Computed values

| Crystal | Symmetry | Case | Method | Remark | Result |
|---|---|---|---|---|---|
| α-Al2O3 | No. 167 | Al-site Si, charge 0, spin 1/2, about C3 symmetry, nucleus: O with 3 Al at 1.80 to 1.92 Å, 2.32 Å from the atom with the most spin, mean of 3 alike | r2SCAN on HSE06 geometries | this charge is never the stable one | quadrupole coupling eQVzz/h of ¹⁷O 2.25 MHz; net spin on the atom (in its Voronoi cell) 0.087 electrons |
| HfZrO4 | Pc | Ti on Hf's site, polar orthorhombic phase, Hf and Zr in alternate (001) planes, charge -2, spin 1, about C1 symmetry, nucleus: Zr with 7 O at 2.05 to 2.34 Å, 3.38 Å from the atom with the most spin | r2SCAN on HSE06 geometries | hardly checked against measurements for such a metal; the isotropic part is numerically unsure by about 3 MHz; the isotropic part lacks core polarization; in a test radical the isotropic part was over 25% off the all-electron value | isotropic ⁹¹Zr hyperfine coupling a 3.20 MHz |
| loss of F from Al(N(CH3)2)3F* to form Al(N(CH3)2)3* + F* on the RhAl(110) facet with a mixed aluminum–rhodium top layer | - | - | RPBE//rev-vdW-DF2 | this method puts whole depositions too far uphill | reaction energy (each species adsorbed separately) -0.16 eV |
| hydroxylated m-HfO2(-111) (2.3 terminal OH nm⁻², 2.3 bridging OH nm⁻²) | - | reaction O-HfI3* + H2O → O-HfI2(OH)* + HI (co-reactant's ligand exchange; following O-H* + HfI4 → O-HfI3* + HI; the grafted Hf is bonded to two O and one OH of the surface), 1.31 nm² supercell | transition-state theory on ωB97M-V//r2SCAN+rVV10 | r2SCAN+rVV10 missed its lab check on barriers; the barrier may be largely the molecule's release from another site; the products lie above the transition state | log10 of the rate constant of crossing the barrier in s⁻¹ (from the adsorbed state, 100 °C) -4.2; log10 of the rate constant of crossing the barrier in s⁻¹ (from the adsorbed state, 200 °C) -0.4; log10 of the rate constant of crossing the barrier in s⁻¹ (from the adsorbed state, 300 °C) 2.1; log10 of the rate constant of crossing the barrier in s⁻¹ (from the adsorbed state, 400 °C) 3.8 |
| the reaction Ru(EtCp)* + O* → Ru(cyclo[C(CH2CH2)CHCHCHCH])* + OH* on Ru(10-11) | - | - | harmonic transition-state theory on r2SCAN+rVV10//rev-vdW-DF2 | the same calculation in rev-vdW-DF2 missed its lab check on barriers | log10 of the forward rate constant in s⁻¹ (200 °C, per site at unit coverages) -2.9; log10 of the forward rate constant in s⁻¹ (300 °C, per site at unit coverages) -0.3; log10 of the forward rate constant in s⁻¹ (400 °C, per site at unit coverages) 1.5; log10 of the backward rate constant in s⁻¹ (300 °C, per site at unit coverages) 2.3 |
| hydroxylated monoclinic ZrO2(-111), with 4.5 bridging OH per nm² | - | reaction Ru(tmm)(CO)3 → Ru(tmm)(CO)2* + CO (Ru(tmm)(CO)3 = tricarbonyl(trimethylenemethane)ruthenium) at a full inhibitor layer of (dimethylamino)trimethylsilane (bound by SiMe3(NMe2) + H* → SiC3H9* + C2H7N; 3.0 per nm²), less one molecule per cell,, 1.33 nm² cell, gas at 10 Pa | transition-state theory on rev-vdW-DF2//r2SCAN+rVV10 | not checked against measurements; an unconfirmed saddle; with estimated vibrations | log10 of the net rate per site in s⁻¹, ignoring competing reactions (150 °C) -17.0; log10 of the net rate per site in s⁻¹, ignoring competing reactions (250 °C) -13.9; log10 of the net rate per site in s⁻¹, ignoring competing reactions (350 °C) -11.8 |
| CH3-terminated amorphous SiO2 (4.1 Si-CH3 nm⁻²) | - | Cl atom (bonded to Zr; Cl-Zr 2.34 Å; one of 2 alike) of intact adsorbed ZrCl4, 0.69 nm⁻² coverage | HSE06 ΔSCF on r2SCAN+rVV10 geometries | not checked against measurements; one small patch, and a learned potential made the glass; at best metastable, as a reacted form is lower | core-level Cl 2p3/2 binding-energy shift (relative to Cl bonded to Zr in gaseous ZrCl4) -2.36 eV |
| low-density amorphous structure of InGaZnO4 at 5.53 grams per cubic centimetre | - | O atom (neighbours Ga at 1.84 Å (which has 4 O), Zn at 1.85 Å (4 O), Zn at 1.96 Å (4 O); H at 2.24 Å; 2.24 Å from the defect) at interstitial H (charge 0; as H on metal; nearest metals Zn at 1.7 Å, Zn at 1.7 Å, Ga at 3.0 Å, Zn at 3.3 Å and In at 3.4 Å) | HSE06 on r2SCAN geometries | a learned potential made the glass; the structure isn't a minimum in HSE06; this form is never the stable one in HSE06 | net s spin on the atom (in its PAW sphere) 0.008 electrons; net p spin on the atom (in its PAW sphere) 0.130 electrons |
| rock salt GaN with Er on 41.7% of the cation sites | - | stress-free, one quasi-random Ga28Er20N48 cell | HSE06 on r2SCAN+rVV10 geometries | the same calculation in r2SCAN+rVV10 missed its lab check | energy relative to the wurtzite phase 358.8 meV per formula unit |
| fourth intermediate in the aqueous oxidation of the Si-H bond of SiHF2-H by HO2⁻ | - | 3 further explicit waters, etchant at 1 mol/L, multistep oxidation; at this point: adduct | B3LYP-D4/C-PCM | - | Si-H distance (bond to the leaving group) 1.489 Å; Si-O distance (new bond) 1.804 Å; angle between the new bond and the bond to the leaving group 83 degrees |
| O vacancy in the vicinity of the a-InGaZnO4/a-SiO2 interface | - | 0.8 Å into the amorphous InGaZnO4 from interface 1, total charge 0, reaction: among the atoms of the O vacancy + H2, a step that breaks Ga-H, In-O, In-O, In-Si and O-H and forms Ga-H, In-O, In-O and Si-H | HSE | one path at one site in one model; not checked against measurements | reaction energy (final less initial state) -0.20 eV |
| rutile-type TiO2 | - | (111)-oriented film at 25% of the full misfit strain on MoO2, C2/c symmetry, axes of the ideal rutile cell, a ≤ b | GGA-PBEsol | the same calculation in r2SCAN+rVV10 missed its lab check; r2SCAN+rVV10 missed a lab check of how strain shifts anatase's soft mode; undoped rutile TiO2 comes out much too soft | soft-mode frequency along a 95 cm-1; soft-mode frequency along b 95 cm-1; soft-mode frequency along c 72 cm-1; soft-mode share of the ionic permittivity along a 0.21; soft-mode share of the ionic permittivity along b 0.21; soft-mode share of the ionic permittivity along c 0.46 |
| AlN(0001) with 75% of the surface Al atoms bearing NH2 and 25% bearing NH3 | - | reaction N-H* + Mo(MeCp)(CO)2(NO) → N-Mo(CO)2(NO)* + MeCpH (Mo(MeCp)(CO)2(NO) = dicarbonyl(methylcyclopentadienyl)(nitrosyl)molybdenum), surface cell area 1.00 nm² | rev-vdW-DF2//r2SCAN+rVV10 | r2SCAN+rVV10 missed its lab check on barriers; a higher saddle may lie on the way; the polar slab has an unscreened field | activation barrier (from the adsorbed state) 2.94 eV; transition-state energy (relative to the separated reactants) 2.35 eV |
| khatyrkite (Al2Cu) | - | relaxed using the r2SCAN functional | LAK + Boltzmann transport with a constant mean free path | the same calculation in r2SCAN missed its lab check | apparent carrier density from the size of the mean Hall coefficient at 295 K 9.22 ×10²² cm⁻³; Hall mobility at 295 K per nm of mean free path 0.848 cm²/(V s) |
| otherwise unpassivated Si(001)-2×1 surface | - | band of the Ge-Cl stretch of Cl bonded to Ge (one mode per cell) at the reacting site before the step H* + Cl* → HCl(g) (at neighbouring atoms of two dimers in one row (Si-H and Ge-Cl)), 2.4 nm² surface cell | rev-vdW-DF2 | - | mean length of the stretching bonds 2.225 Å |
| hydrogen interstitial defect in a-Sn-Zn-O, Sn/Zn = 1/2 | - | H attached to Zn (1.64 Å) and a second Zn (1.67 Å), 2.64 Å from the closest O, charge state q = -1 | r²SCAN | a learned potential made the glass; this method's wavenumbers just missed their lab check | highest harmonic wavenumber of H 1601 cm-1; Bader charge of H -0.40 e |
| amorphous HfO2/amorphous InGa3Zn2O8 heterostructure | - | Ga atom (bonded to 5 O at 1.89 to 2.03 Å; 0.2 Å into the amorphous InGa3Zn2O8 from the interface) in a stack | HSE | one small model of the interface | intrinsic-atomic-orbital (IAO) charge of Ga (ground state) 1.06 e |
| B–N bond scission of BN* to B* + N* over the Al/Sc termination of Al3Sc(111) | - | - | harmonic transition-state theory on optB88-vdW//rev-vdW-DF2 | the same calculation in rev-vdW-DF2 missed its lab check on barriers; the surface itself rearranges; an adsorbed atom has sunk below the surface | log10 of the backward rate constant in s⁻¹ (300 °C, per site at unit coverages) 6.2 |
| gaseous AsH2(NCO) | - | name: (isocyanato)arsine | r2SCAN-D4//ωB97X-D3(BJ) | not checked against measurements | vertical ionization energy 9.83 eV; adiabatic ionization energy 9.48 eV; adiabatic electron affinity 0.78 eV; anion vertical detachment energy 2.54 eV |
| reaction TiCl* → Ti* + Cl* on Si-terminated C54-TiSi2(111) precovered with 8.8 Si per nm² | - | supercell area of 1.36 nm² | r2SCAN+rVV10//rev-vdW-DF2 | the same calculation in rev-vdW-DF2 missed its lab check on clean surfaces' barriers | activation barrier from the adsorbed reactant 1.07 eV; reverse activation barrier from the separately adsorbed products 0.27 eV; energy of the transition state less that on the clean surface, both relative to the gas -0.38 eV |
| amorphous 2:2:1 indium-gallium-zinc oxide | - | O atom (bonded to 2 In and 2 Ga; to 2 In and 1 Ga without the defect; 3.28 Å from the defect) at interstitial H (charge +1; as a hydroxyl; nearest metals Ga at 2.3 Å, Ga at 2.4 Å, Ga at 2.6 Å, Zn at 2.7 Å and In at 2.7 Å) | LAK on r2SCAN geometries | such values missed their lab check; a learned potential made the glass | quadrupole coupling C_Q of ¹⁷O -3.07 MHz |
| amorphous Ta2O5 with 4.7 OH per nm² | - | reaction O-H* + HfCl4 → O-HfCl3* + HCl at a full inhibitor layer of trimethoxy(propyl)silane (bound by Si(nPr)(OMe)3 + H* → SiC5H13O2* + CH4O; 1.6 per nm²), 1.27 nm² cell, gas at 10 Pa | transition-state theory on optB88-vdW//r2SCAN+rVV10 | not checked against measurements; one patch of a glass that a learned potential made; the slab has a lower form; with estimated vibrations | log10 of the net rate per site in s⁻¹, ignoring competing reactions (150 °C) 4.1; log10 of the net rate per site in s⁻¹, ignoring competing reactions (250 °C) 4.1; log10 of the net rate per site in s⁻¹, ignoring competing reactions (350 °C) 4.1 |
| Mo-Mo contact between bcc (110) faces with interfacial C at 3.6 at/nm² | - | stack order bottom → top, close-packed rows ∥ | r2SCAN + Landauer transport | this method missed its lab check on sharp joins of pure metals; an idealized interface | specific resistance 0.403 fΩ m²; mean electron reflection probability 31.8 %; Landauer conductance per area 0.7894 ×10¹⁵ S/m² |
| bare RuAl(110) | - | surface Ru atom (bonded to H, 6 Al and 4 Ru, and to 2 C of the adsorbate; 0.2 Å above the adsorbate-free surface's top heavy atom) beside reacted ZnEt2 (split into C2H5Zn (on Ru) and C2H5 (on Ru)), coverage 1.00 per nm² | PBEsol ΔSCF on r2SCAN+rVV10 geometries | its lab check passed, but had no case like this; its calibration, in a metal, may not carry over; other products may be lower | core-level Ru 3d5/2 binding energy (from the Fermi level, calibrated to one measured line) 279.14 eV |